Relaxed structures from a DFT study of these cases:
- an O vacancy with added 2 H near the interface of amorphous HfO2 on amorphous SiO2
- an O vacancy near the interface of amorphous HfO2 on amorphous SiO2

They can include metastable forms and reference structures, such as a clean host or a free molecule. Learned potentials proposed many of the starting structures, and made any amorphous part.

A periodic cell (H2Hf40O149Si35, charge -1, net moment 1 μB), relaxed in r2SCAN:
226
Lattice="11 0 0 0 11 0 0 0 24.3671" pbc="T T T"
O 7.016 3.653 0.039
Hf 8.019 7.338 0.134
Si 7.999 2.357 0.165
Hf 3.254 10.742 0.268
O 0.743 8.649 0.433
O 1.173 3.281 0.555
O 7.051 1.228 0.918
Hf 4.301 7.593 0.93
O 9.307 2.799 1.043
Hf 10.574 4.653 1.161
O 6.224 7.997 1.198
Hf 10.781 10.252 1.227
O 1.529 0.263 1.268
O 9.046 8.702 1.379
O 8.686 5.83 1.46
Hf 7.302 10.085 1.497
O 3.954 0.86 1.869
O 3.385 9.27 1.905
O 9.104 0.151 1.972
Hf 2.246 2.138 2.071
O 0.638 5.908 2.276
O 4.278 3.345 2.402
O 3.436 6.69 2.499
Hf 5.695 1.917 2.64
O 0.231 9.103 2.934
O 5.834 10.751 2.894
O 0.263 1.76 2.954
O 7.402 2.992 2.961
Hf 9.273 1.925 3.097
O 9.819 4.148 3.2
Hf 7.879 4.976 3.224
Hf 1.665 7.626 3.296
O 7.564 9.12 3.287
O 1.911 3.702 3.365
Hf 9.37 8.273 3.426
Hf 3.706 10.476 3.541
Hf 3.923 4.966 3.616
O 5.941 5.455 3.637
O 2.54 1.039 3.917
O 8.184 0.583 4.32
Hf 0.465 4.961 4.315
O 8.341 6.668 4.305
O 10.919 7.127 4.438
O 2.75 8.81 4.533
O 5.348 1.643 4.565
O 2.231 6.035 4.663
Hf 6.695 10.101 4.83
Hf 1.08 2.1 4.948
O 9.918 2.286 5.188
O 3.994 3.918 5.336
O 9.281 9.093 5.303
O 4.703 10.199 5.251
O 7.659 4.439 5.424
O 6.182 8.197 5.475
O 0.284 0.214 5.609
O 4.489 6.367 5.633
Hf 6.535 6.229 5.699
O 1.412 3.894 5.888
O 10.223 5.296 6.046
Hf 9.208 0.366 6.056
Hf 9.884 7.314 6.236
Hf 4.178 8.398 6.212
Hf 4.451 2.149 6.268
O 2.447 1.588 6.612
Hf 9.097 3.651 6.552
Hf 2.83 5.205 6.592
O 7.31 10.666 6.669
O 8.084 6.811 7.048
O 0.507 8.147 7.114
O 8.42 1.849 7.181
Hf 0.888 10.214 7.171
O 5.968 2.878 7.423
O 2.788 9.658 7.454
O 4.881 0.59 7.584
O 3.312 6.99 7.649
O 9.873 10.331 7.733
O 3.484 3.704 7.919
O 0.066 3.098 8.041
O 1.283 5.614 7.996
O 5.893 5.777 8.02
O 5.12 8.765 7.97
Hf 6.81 0.992 8.211
Hf 1.899 2.303 8.441
O 8.849 4.292 8.474
O 0.902 0.526 8.688
Hf 1.676 7.531 8.757
Hf 7.828 6.086 8.949
Hf 4.085 10.368 9.027
Hf 5.28 3.958 9.062
Hf 10.892 4.701 9.206
O 9.833 6.571 9.224
Hf 4.864 7.329 9.386
O 3.295 1.29 9.542
O 8.488 1.095 9.621
O 6.156 10.472 9.571
O 0.447 8.998 9.669
Hf 10.145 10.81 9.723
O 6.898 7.597 9.832
O 3.196 8.481 9.763
O 6.129 2.249 9.888
O 6.941 4.646 10.162
O 3.984 5.638 10.171
O 1.505 3.596 10.321
H 4.092 3.396 10.386
Hf 8.062 2.922 10.503
O 1.098 6.323 10.458
O 9.081 9.284 10.667
O 9.909 3.78 10.861
Hf 10.434 7.689 10.907
Hf 7.072 9.379 10.968
O 10.749 0.955 11.18
O 5.118 8.414 11.334
O 3.987 10.71 11.267
Hf 3.992 1.855 11.436
Hf 2.558 5.212 11.57
Hf 0.305 2.672 11.84
O 8.934 6.662 11.84
H 3.495 3.638 12.242
Si 4.19 9.43 12.226
O 7.287 10.905 12.171
O 2.205 1.631 12.385
O 7.882 2.452 12.37
O 0.405 7.719 12.613
O 5.416 1.71 12.771
Si 6.959 1.254 12.977
O 0.983 4.404 12.978
O 7.251 8.242 12.969
O 2.85 8.94 12.989
O 3.385 6.125 13.118
Si 8.361 7.057 13.273
O 5.195 9.819 13.472
O 0.23 2.139 13.821
Si 1.625 1.345 13.9
O 7.645 5.853 14.073
Si 6.181 8.741 14.141
O 1.373 10.789 14.112
Si 0.047 7.47 14.158
O 9.445 7.75 14.268
O 9.559 4.139 14.359
Si 0.178 4.446 14.449
Si 4.291 6.172 14.447
Si 2.129 9.404 14.375
O 7.339 1.002 14.543
O 5.366 7.401 14.468
O 4.992 4.711 14.619
O 0.336 6.026 14.762
O 2.721 1.88 14.941
O 0.998 8.455 14.999
Si 8.313 4.823 15.138
O 7.097 9.443 15.271
O 3.26 9.552 15.515
O 7.154 3.84 15.724
Si 7.653 10.935 15.693
O 0.654 3.828 15.871
Si 5.543 3.922 15.93
O 3.52 6.421 15.869
O 4.927 2.439 16.136
O 9.218 10.986 16.151
Si 3.412 1.951 16.397
O 8.892 5.655 16.401
O 0.38 1.367 16.871
O 6.856 0.297 17.051
Si 0.93 2.897 17.145
Si 3.402 9.967 17.058
O 3.272 0.558 17.18
O 4.996 4.729 17.244
O 2.538 2.946 17.328
Si 4.307 6.204 17.277
Si 10.033 0.617 17.408
O 5.591 7.169 17.46
O 4.88 9.644 17.549
Si 8.981 5.721 18
O 2.426 9.112 18.015
Si 6.205 10.305 18.128
O 9.194 1.748 18.231
O 0.238 3.367 18.537
O 10.345 6.451 18.453
O 3.272 6.567 18.462
O 7.116 9.022 18.515
O 10.347 10.48 18.521
O 8.789 4.258 18.633
O 7.819 6.558 18.674
Si 6.565 7.508 18.7
Si 9.73 3.04 19.055
Si 2.649 7.931 19.109
O 5.937 0.153 19.463
O 1.249 7.581 19.751
Si 10.712 7.174 19.851
Si 9.888 10.145 20.046
O 5.865 7.219 20.126
O 9.884 8.537 20.173
O 3.614 8.469 20.31
O 8.413 10.708 20.392
Si 6.995 0.436 20.641
O 7.185 2.026 20.743
O 9.645 2.839 20.668
O 10.462 6.128 21.069
O 10.92 10.872 21.078
Si 4.688 7.591 21.162
Si 8.313 2.804 21.599
O 3.903 6.285 21.709
O 7.75 4.272 21.951
O 6.317 10.918 21.999
O 5.386 8.465 22.344
O 1.026 7.483 22.529
Si 0.418 0.304 22.556
O 0.974 1.848 22.57
Si 10.64 6.569 22.63
O 5.165 4.217 22.656
O 2.566 4.101 22.771
Si 3.843 5.137 22.877
O 1.723 10.262 22.891
O 8.511 2.011 23.013
Si 6.107 9.736 23.049
Si 6.663 4.6 23.122
O 9.396 7.449 23.11
Si 1.929 2.793 23.513
O 6.783 6.131 23.525
Si 1.592 8.65 23.458
O 10.759 5.343 23.681
O 10.4 10.969 23.732
O 7.489 9.362 23.811
O 3.164 8.6 23.853
O 3.052 1.787 24.121
O 3.911 5.915 24.285
O 5.215 10.3 24.286

A periodic cell (H2Hf40O149Si35, charge +2), relaxed in r2SCAN:
226
Lattice="11 0 0 0 11 0 0 0 24.3671" pbc="T T T"
O 6.959 3.696 0.033
Hf 7.974 7.375 0.046
Si 7.933 2.392 0.111
Hf 3.226 10.764 0.187
O 0.699 8.679 0.427
O 1.114 3.284 0.534
O 6.989 1.272 0.898
Hf 4.284 7.606 0.861
O 9.262 2.831 0.98
Hf 10.558 4.672 1.078
O 1.535 0.264 1.242
O 6.199 8.043 1.171
Hf 10.746 10.313 1.2
O 9.005 8.732 1.315
O 8.669 5.867 1.395
Hf 7.244 10.108 1.421
O 3.936 0.885 1.808
O 9.036 0.179 1.911
O 3.322 9.254 1.865
Hf 2.201 2.128 1.994
O 0.639 5.906 2.237
O 4.195 3.375 2.446
O 3.437 6.713 2.477
Hf 5.656 1.957 2.579
O 0.211 1.649 2.911
O 7.36 3.044 2.907
O 0.189 9.137 2.893
O 5.786 10.78 2.86
Hf 9.243 1.946 3
O 9.793 4.184 3.144
Hf 7.85 5.018 3.098
Hf 1.642 7.685 3.168
O 7.552 9.184 3.241
Hf 9.328 8.292 3.322
O 1.698 3.597 3.389
Hf 3.686 10.47 3.454
Hf 3.94 5.046 3.62
O 5.923 5.499 3.597
O 2.559 1.053 3.856
O 8.325 6.681 4.226
O 8.174 0.655 4.277
Hf 0.386 5.029 4.258
O 10.928 7.14 4.343
O 2.688 8.814 4.478
O 5.442 1.661 4.551
O 2.176 6.009 4.622
Hf 6.647 10.143 4.753
Hf 1.132 2.06 4.885
O 9.991 2.409 5.111
O 9.302 9.13 5.223
O 4.649 10.207 5.197
O 3.913 3.888 5.343
O 6.126 8.207 5.333
O 7.569 4.445 5.39
O 0.292 0.235 5.509
O 4.433 6.331 5.554
Hf 6.51 6.261 5.625
O 1.246 3.87 5.843
O 10.158 5.325 5.904
Hf 9.241 0.4 5.95
Hf 9.854 7.357 6.125
Hf 4.118 8.373 6.098
Hf 4.55 2.152 6.215
Hf 9.028 3.704 6.447
O 2.516 1.563 6.49
Hf 2.764 5.174 6.56
O 7.335 10.695 6.592
O 8.078 6.87 6.944
Hf 0.879 10.173 7.042
O 0.423 8.168 7.072
O 8.545 1.861 7.153
O 2.724 9.476 7.412
O 6.066 2.868 7.532
O 4.899 0.651 7.561
O 3.365 6.888 7.673
O 9.858 10.402 7.684
O 5.165 8.77 7.775
O 1.224 5.692 7.917
O 5.96 5.732 7.898
O 3.485 3.707 7.985
Hf 6.884 0.953 8.083
Hf 2.097 2.067 8.391
O 9.112 4.379 8.374
O 0.449 3.075 8.511
O 0.957 0.427 8.557
Hf 1.709 7.643 8.652
Hf 7.902 6.079 8.8
Hf 5.281 4.051 9.006
Hf 4.289 10.181 8.995
O 9.837 6.699 9.203
Hf 0.047 4.802 9.301
Hf 4.913 7.385 9.293
O 6.331 10.661 9.514
O 3.289 1.135 9.699
O 8.393 1.299 9.721
O 6.983 7.566 9.734
O 3.213 8.459 9.741
O 0.415 9.101 9.682
Hf 10.185 10.835 9.658
O 7.054 4.616 9.997
O 1.087 6.57 10.345
O 5.553 2.561 10.367
O 4.266 5.485 10.352
Hf 8.145 3.058 10.648
O 9.001 9.375 10.62
O 1.519 4.108 10.83
Hf 10.32 7.781 10.817
Hf 6.765 9.203 10.841
O 10.914 1.106 10.995
O 9.923 3.843 10.99
H 4.687 5.568 11.224
H 7.872 0.411 11.31
O 4.359 10.423 11.291
Hf 4.238 1.482 11.465
O 5.078 7.937 11.506
O 8.902 6.616 11.717
Hf 0.403 2.729 11.927
O 7.357 0.015 12.048
Hf 1.879 5.703 12.071
Si 4.252 9.097 12.259
O 2.519 2.068 12.397
O 7.824 2.501 12.488
O 0.479 7.15 12.635
O 7.231 8.151 12.937
O 2.807 8.713 12.864
Si 6.995 1.264 13.127
O 5.417 1.51 13.06
Si 8.333 6.954 13.161
O 3.438 5.985 13.256
O 0.876 4.475 13.367
O 5.201 9.59 13.518
O 0.412 1.926 13.764
Si 1.953 1.519 13.879
O 2.176 10.943 13.896
O 7.708 5.706 13.966
O 9.437 7.707 14.092
Si 0.017 7.473 14.189
Si 6.243 8.567 14.208
Si 2.227 9.395 14.241
O 7.527 0.824 14.565
Si 4.352 6.026 14.594
O 5.474 7.216 14.602
O 0.768 8.824 14.601
O 5.018 4.552 14.74
O 9.638 4.185 14.753
Si 0.196 4.625 14.878
O 2.825 2.218 15.009
O 0.373 6.228 15.137
Si 8.266 4.883 15.263
O 7.216 9.295 15.266
O 3.211 9.111 15.466
Si 7.825 10.755 15.728
O 7.191 3.824 15.847
O 3.547 6.282 15.984
Si 5.584 3.813 16.084
O 0.81 3.878 16.145
O 9.393 10.856 16.127
O 5.05 2.298 16.296
Si 3.498 1.878 16.445
O 8.63 5.949 16.425
O 3.231 0.349 16.816
O 0.462 1.327 16.896
Si 3.466 9.774 16.917
O 7.066 0.124 17.093
Si 1.056 2.796 17.332
O 4.995 9.588 17.301
Si 10.114 0.563 17.411
O 4.99 4.606 17.378
Si 4.285 6.074 17.426
O 2.658 2.729 17.535
O 5.551 7.051 17.642
Si 8.945 5.788 18.005
O 2.541 9.022 17.986
Si 6.247 10.176 18.094
O 9.243 1.706 18.183
O 8.979 4.231 18.36
O 10.293 6.577 18.395
O 10.37 10.435 18.541
O 3.206 6.454 18.566
O 7.08 8.888 18.615
O 0.344 3.207 18.722
O 7.784 6.39 18.906
Si 6.549 7.379 18.867
Si 9.758 3.002 19.018
Si 2.647 7.886 19.135
O 5.866 0.081 19.367
O 1.202 7.679 19.736
Si 10.675 7.234 19.825
Si 9.826 10.154 20.047
O 9.811 8.551 20.221
O 5.855 7.133 20.295
O 3.621 8.453 20.313
O 8.346 10.741 20.331
Si 6.898 0.42 20.561
O 9.497 2.88 20.613
O 7.045 2.015 20.689
O 10.46 6.133 21.006
O 10.838 10.9 21.079
Si 4.627 7.57 21.229
Si 8.169 2.811 21.534
O 3.779 6.301 21.75
O 7.62 4.28 21.908
O 6.211 10.878 21.911
O 5.301 8.438 22.436
Si 0.356 0.336 22.532
O 0.906 1.877 22.535
O 0.981 7.514 22.506
Si 10.614 6.579 22.561
O 5.069 4.223 22.675
O 2.47 4.128 22.756
Si 3.751 5.141 22.889
O 1.665 10.296 22.879
O 8.394 2.025 22.958
O 9.352 7.434 23.044
Si 6.054 9.747 23.015
Si 6.572 4.622 23.102
Si 1.534 8.679 23.439
Si 1.859 2.811 23.469
O 6.699 6.152 23.521
O 10.741 5.358 23.628
O 10.353 0.024 23.73
O 3.112 8.637 23.826
O 7.458 9.394 23.75
O 2.988 1.815 24.095
O 3.829 5.909 24.306
O 5.205 10.332 24.283

A periodic cell (H2Hf40O149Si35, charge +2), relaxed in r2SCAN:
226
Lattice="11 0 0 0 11 0 0 0 24.3671" pbc="T T T"
Si 7.952 2.351 0.148
O 6.991 3.67 0.081
Hf 7.976 7.369 0.055
Hf 3.205 10.736 0.261
O 0.687 8.634 0.451
O 1.109 3.277 0.567
O 7.003 1.231 0.934
Hf 4.274 7.583 0.898
O 9.273 2.796 1.031
Hf 10.558 4.678 1.1
O 6.188 8.037 1.211
Hf 10.728 10.251 1.221
O 1.49 0.245 1.314
O 8.662 5.802 1.345
O 8.98 8.691 1.387
Hf 7.239 10.079 1.476
O 3.907 0.848 1.882
O 3.307 9.239 1.936
O 9.053 0.148 1.985
Hf 2.185 2.126 2.044
O 0.567 5.954 2.292
O 4.183 3.324 2.426
O 3.389 6.69 2.483
Hf 5.641 1.92 2.649
O 7.353 2.991 2.945
O 5.775 10.772 2.922
O 0.222 1.708 3
Hf 7.808 4.974 3.02
O 0.177 9.118 2.953
Hf 9.24 1.929 3.054
O 9.764 4.185 3.177
Hf 1.65 7.688 3.247
O 7.538 9.19 3.314
O 1.744 3.669 3.367
Hf 9.319 8.295 3.433
O 5.874 5.457 3.527
Hf 3.667 10.466 3.533
Hf 3.867 4.98 3.575
O 2.552 1.068 3.961
O 8.228 6.65 4.146
Hf 0.335 5.063 4.29
O 8.162 0.636 4.35
O 10.891 7.158 4.475
O 5.383 1.676 4.628
O 2.16 6.036 4.62
O 2.727 8.79 4.562
Hf 6.649 10.171 4.824
Hf 1.093 2.079 4.945
O 9.94 2.408 5.169
O 3.888 3.889 5.322
O 4.646 10.226 5.271
O 7.495 4.431 5.396
O 9.218 9.068 5.354
Hf 6.536 6.275 5.503
O 6.135 8.258 5.454
O 0.242 0.263 5.582
O 4.469 6.354 5.58
O 1.25 3.916 5.79
O 10.09 5.33 5.945
Hf 9.194 0.439 6.055
Hf 4.176 8.398 6.191
Hf 4.434 2.17 6.292
Hf 9.863 7.362 6.311
Hf 8.956 3.716 6.474
Hf 2.767 5.222 6.521
O 2.393 1.573 6.659
O 7.3 10.698 6.705
O 7.996 6.797 6.979
O 0.454 8.354 7.075
O 8.387 1.901 7.173
Hf 0.906 10.376 7.188
O 2.732 9.595 7.512
O 4.841 0.576 7.594
O 5.918 2.848 7.599
O 3.325 6.942 7.646
O 1.139 5.762 7.745
O 9.895 10.512 7.785
O 3.426 3.753 7.928
O 5.073 8.774 8.011
O 0.155 3.107 8.074
O 5.822 5.787 8.145
Hf 6.799 0.964 8.181
O 8.932 4.426 8.384
Hf 1.939 2.328 8.546
Hf 1.664 7.657 8.587
O 0.965 0.551 8.808
Hf 7.827 6.153 8.931
O 9.843 6.783 9.019
Hf 4.08 10.337 9.023
Hf 5.19 4.091 9.12
Hf 10.898 4.77 9.07
Hf 4.816 7.29 9.415
O 3.374 1.365 9.642
O 6.131 10.545 9.609
O 8.37 1.211 9.676
O 0.435 9.081 9.717
O 6.861 7.674 9.757
O 3.152 8.437 9.792
Hf 10.157 10.882 9.782
O 6.997 4.642 10.091
O 1.052 6.392 10.169
O 5.749 2.487 10.333
O 1.532 3.727 10.31
O 3.962 5.494 10.27
Hf 8.039 2.975 10.637
O 9.088 9.315 10.666
O 9.907 3.815 10.832
Hf 10.437 7.691 10.794
Hf 7.072 9.374 10.968
O 10.785 1.054 11.231
O 5.117 8.345 11.325
O 4.067 10.637 11.324
Hf 4.244 1.626 11.512
O 8.832 6.554 11.454
Hf 2.233 5.656 11.719
Hf 0.396 2.802 11.772
H 4.399 3.94 11.999
O 7.326 10.869 12.204
Si 4.243 9.329 12.282
O 2.414 1.918 12.42
O 0.774 7.116 12.408
O 7.848 2.448 12.472
H 4.445 3.706 12.719
O 1.108 4.473 12.939
O 7.277 8.114 12.858
O 2.82 8.962 12.921
O 5.462 1.51 13.035
Si 8.386 6.895 12.962
Si 7.051 1.173 13.112
O 3.469 6.203 13.167
O 5.259 9.64 13.524
O 9.65 7.623 13.674
Si 1.807 1.504 13.915
O 0.449 2.419 13.895
O 7.782 5.713 13.851
O 1.433 10.947 13.934
Si 0.206 7.232 13.961
Si 6.333 8.611 14.157
Si 2.068 9.502 14.269
O 9.635 4.038 14.41
Si 0.27 4.233 14.525
Si 4.358 6.153 14.518
O 7.57 0.907 14.612
O 4.959 4.636 14.64
O 5.555 7.272 14.582
O 0.894 8.49 14.668
O 0.388 5.89 14.777
O 2.874 1.896 15.018
Si 8.377 4.808 15.083
O 7.362 9.324 15.173
O 3.132 9.597 15.449
O 7.193 3.874 15.685
Si 7.929 10.787 15.703
O 3.537 6.418 15.896
O 0.741 3.814 16.022
Si 5.596 3.902 15.968
O 9.504 10.886 16.096
O 5.055 2.398 16.236
O 8.874 5.778 16.278
Si 3.537 1.916 16.507
O 0.552 1.32 16.939
Si 3.516 9.927 16.976
O 7.21 0.101 17.102
O 5.084 9.687 17.144
O 3.351 0.503 17.231
Si 1.057 2.854 17.277
O 5.04 4.737 17.25
Si 10.185 0.565 17.419
O 2.669 2.922 17.426
Si 4.219 6.139 17.355
O 5.371 7.204 17.701
Si 8.967 5.739 17.896
O 2.656 9.003 17.96
Si 6.294 10.202 18.056
O 9.303 1.71 18.172
O 8.933 4.224 18.412
O 10.258 6.562 18.399
O 3.089 6.385 18.485
O 7.685 6.374 18.579
O 7.059 8.897 18.631
O 10.406 10.431 18.553
O 0.347 3.283 18.668
Si 6.508 7.391 18.824
Si 9.777 3.014 19.018
Si 2.653 7.845 19.095
O 5.897 0.111 19.327
O 1.188 7.723 19.686
Si 10.672 7.231 19.81
Si 9.84 10.144 20.052
O 9.796 8.539 20.215
O 5.946 7.08 20.307
O 3.665 8.339 20.275
O 8.365 10.746 20.321
Si 6.91 0.407 20.552
O 9.524 2.855 20.618
O 7.063 1.998 20.728
O 10.482 6.138 21.008
O 10.846 10.867 21.111
Si 4.684 7.502 21.218
Si 8.203 2.786 21.558
O 3.843 6.233 21.756
O 7.658 4.254 21.95
O 6.219 10.825 21.887
O 5.302 8.405 22.434
O 0.996 7.509 22.51
Si 0.353 0.309 22.568
O 0.905 1.851 22.579
Si 10.63 6.57 22.568
O 5.103 4.168 22.729
O 2.5 4.087 22.795
Si 3.788 5.096 22.918
O 1.665 10.277 22.931
O 8.422 2.003 22.991
Si 6.04 9.726 23.021
Si 6.604 4.588 23.142
O 9.366 7.42 23.066
Si 1.861 2.785 23.513
O 6.711 6.126 23.548
Si 1.536 8.656 23.47
O 10.771 5.354 23.644
O 7.438 9.381 23.787
O 10.342 10.989 23.76
O 3.107 8.613 23.881
O 2.969 1.784 24.166
O 3.854 5.887 24.326
O 5.171 10.325 24.272

A periodic cell (H2Hf40O149Si35), relaxed in r2SCAN:
226
Lattice="11 0 0 0 11 0 0 0 24.3671" pbc="T T T"
O 7.02 3.691 0.06
Hf 8.045 7.353 0.14
Si 7.983 2.379 0.178
Hf 3.294 10.768 0.224
O 1.192 3.265 0.549
O 0.759 8.726 0.498
O 7.013 1.267 0.928
Hf 4.328 7.615 0.894
O 9.3 2.811 1.064
O 1.604 0.274 1.246
Hf 10.603 4.635 1.154
O 6.247 8.007 1.207
Hf 10.797 10.364 1.31
O 9.054 8.723 1.383
O 8.72 5.846 1.497
Hf 7.269 10.085 1.479
O 3.973 0.89 1.862
O 3.401 9.276 1.9
O 9.024 0.155 1.959
Hf 2.216 2.106 2.058
O 0.663 5.89 2.28
O 4.195 3.393 2.483
O 3.467 6.712 2.475
Hf 5.663 1.96 2.647
O 0.189 1.475 2.92
O 5.837 10.771 2.912
O 7.381 3.025 2.978
O 0.228 9.138 2.962
Hf 9.248 1.898 3.091
O 9.835 4.136 3.222
Hf 7.913 4.987 3.238
Hf 1.678 7.667 3.236
O 7.554 9.113 3.283
O 1.575 3.505 3.393
Hf 9.364 8.277 3.395
Hf 3.747 10.466 3.516
Hf 4.024 5.078 3.659
O 5.991 5.506 3.666
O 2.554 1.013 3.917
O 8.189 0.593 4.34
Hf 0.411 5.014 4.321
O 8.389 6.674 4.337
O 10.959 7.131 4.407
O 2.769 8.777 4.511
O 5.339 1.656 4.569
O 2.219 5.995 4.596
Hf 6.7 10.079 4.834
Hf 1.118 1.996 4.965
O 10.008 2.332 5.159
O 4.71 10.176 5.246
O 3.895 3.874 5.296
O 9.281 9.107 5.28
O 7.686 4.442 5.451
O 6.172 8.165 5.479
O 0.295 0.169 5.638
O 4.479 6.303 5.601
O 1.291 3.877 5.812
Hf 6.556 6.211 5.759
O 10.211 5.326 6.021
Hf 9.219 0.343 6.056
Hf 9.861 7.335 6.212
Hf 4.166 8.374 6.197
Hf 4.441 2.149 6.269
O 2.414 1.598 6.603
Hf 9.134 3.634 6.575
Hf 2.792 5.164 6.574
O 7.319 10.649 6.67
O 8.422 1.842 7.144
O 8.095 6.836 7.074
O 0.503 8.103 7.103
Hf 0.874 10.159 7.215
O 5.956 2.876 7.413
O 2.791 9.654 7.431
O 4.877 0.577 7.569
O 3.283 6.957 7.595
O 9.845 10.3 7.733
O 3.461 3.682 7.885
O 0.053 3.089 8.02
O 1.274 5.563 7.984
O 5.909 5.77 7.99
O 5.11 8.731 7.958
Hf 6.802 0.983 8.199
Hf 1.877 2.28 8.484
O 8.849 4.285 8.475
O 0.874 0.516 8.691
Hf 1.67 7.479 8.753
Hf 7.839 6.082 8.967
Hf 4.092 10.341 9.015
Hf 5.268 3.951 9.059
Hf 10.885 4.677 9.226
O 9.841 6.545 9.238
Hf 4.866 7.309 9.388
O 3.289 1.252 9.523
O 8.479 1.103 9.6
O 0.446 8.977 9.624
O 6.159 10.458 9.554
O 3.189 8.445 9.735
Hf 10.114 10.805 9.724
O 6.894 7.586 9.832
O 6.108 2.241 9.883
O 3.984 5.609 10.143
O 6.925 4.639 10.152
H 4.046 3.358 10.338
O 1.488 3.555 10.306
Hf 8.045 2.916 10.511
O 1.099 6.292 10.453
O 9.077 9.271 10.66
O 9.898 3.756 10.864
Hf 10.438 7.686 10.906
Hf 7.066 9.369 10.975
O 10.734 0.93 11.181
O 5.112 8.399 11.316
O 3.981 10.687 11.253
Hf 3.996 1.831 11.422
Hf 2.562 5.188 11.585
O 8.94 6.661 11.837
Hf 0.288 2.641 11.861
O 7.3 10.91 12.147
H 3.523 3.625 12.221
Si 4.192 9.414 12.222
O 2.205 1.63 12.368
O 7.869 2.452 12.373
O 0.416 7.729 12.599
O 5.411 1.686 12.761
Si 6.957 1.243 12.979
O 0.999 4.384 12.972
O 7.258 8.241 12.967
O 2.864 8.916 12.991
O 3.401 6.104 13.105
Si 8.371 7.058 13.276
O 5.212 9.812 13.449
O 0.233 2.098 13.818
Si 1.655 1.354 13.902
O 7.661 5.859 14.086
Si 0.061 7.486 14.149
Si 6.185 8.735 14.145
O 1.457 10.798 14.141
O 9.576 4.146 14.329
O 9.459 7.759 14.258
Si 0.19 4.462 14.447
Si 4.301 6.159 14.444
Si 2.169 9.39 14.389
O 7.34 0.986 14.537
O 5.367 7.394 14.453
O 5.009 4.705 14.617
O 0.362 6.038 14.738
O 2.741 1.954 14.914
O 1.004 8.47 14.992
Si 8.335 4.816 15.138
O 7.091 9.438 15.278
O 3.308 9.492 15.524
O 7.171 3.841 15.726
Si 7.646 10.932 15.705
O 0.656 3.829 15.86
Si 5.559 3.93 15.94
O 3.516 6.41 15.855
O 4.933 2.453 16.157
O 9.204 10.987 16.178
Si 3.41 1.974 16.385
O 8.951 5.621 16.399
O 0.363 1.38 16.879
O 6.83 0.313 17.044
O 3.232 0.557 17.113
Si 0.922 2.907 17.147
Si 3.394 9.968 17.058
O 5.017 4.756 17.243
O 2.531 2.952 17.331
Si 4.298 6.219 17.271
Si 10.021 0.632 17.429
O 5.558 7.216 17.453
O 4.855 9.683 17.608
Si 8.991 5.731 18
O 2.404 9.12 18.007
Si 6.195 10.34 18.147
O 9.179 1.771 18.241
O 3.252 6.574 18.45
O 0.226 3.391 18.532
O 10.346 6.467 18.472
O 7.108 9.055 18.52
O 7.809 6.589 18.601
O 10.338 10.508 18.554
O 8.78 4.287 18.672
Si 6.557 7.538 18.679
Si 9.723 3.061 19.066
Si 2.643 7.944 19.103
O 5.94 0.199 19.476
O 1.253 7.607 19.776
Si 10.717 7.192 19.866
O 5.886 7.231 20.118
Si 9.873 10.156 20.074
O 9.878 8.546 20.194
O 3.628 8.481 20.289
O 8.399 10.719 20.422
Si 6.989 0.464 20.662
O 9.65 2.849 20.681
O 7.183 2.052 20.774
O 10.492 6.14 21.087
Si 4.697 7.603 21.141
O 10.891 10.875 21.125
Si 8.322 2.826 21.615
O 3.911 6.297 21.69
O 7.772 4.299 21.974
O 6.298 10.939 22.017
O 5.382 8.471 22.343
Si 0.413 0.33 22.583
O 0.981 1.87 22.562
Si 10.661 6.576 22.644
O 1.036 7.498 22.593
O 5.178 4.239 22.659
O 2.575 4.123 22.768
Si 3.854 5.158 22.861
O 1.72 10.289 22.91
O 8.511 2.033 23.035
Si 6.125 9.731 23.041
Si 6.673 4.628 23.131
O 9.415 7.449 23.123
Si 1.954 2.802 23.49
O 6.787 6.157 23.545
Si 1.58 8.689 23.505
O 10.77 5.342 23.699
O 10.428 0.035 23.8
O 7.511 9.357 23.793
O 3.168 8.64 23.855
O 3.087 1.794 24.078
O 3.915 5.942 24.267
O 5.263 10.272 24.323
